Calculated properties

Within r2SCAN+U+rVV10, MnWO3(SeO4) (C2/m) is found to have a maximum on-site magnetic moment of 4.24 μ_B, a magnetisation μ_0M of 0.00 T and a lowest energy among non-FM spin configurations, referenced to FM of -4 meV per magnetic atom.
Within r2SCAN+rVV10, orthorhombic AlV2As3 (Amm2, orthorhombic) is found to have a maximum on-site magnetic moment of 1.85 μ_B, a magnetisation μ_0M of 0.00 T, a magnitude of the spin polarisation of the Fermi-level density of states of 0.00 % and a lowest energy among non-FM spin configurations, referenced to FM of -76.2 meV per magnetic atom.